First-principles data

When orthorhombic TiSiO4 (titanium orthosilicate) (space group No. 26) is calculated with SCAN (remark: doubtful), the directionally averaged hole effective mass (harmonic mean) is 1.704 mₑ. We ran GLLB-SC on a sheet of rhombohedral SnPS3 (space group No. 148) (layer count 1) and found that its directionally averaged hole effective mass (harmonic mean) is 0.533 mₑ.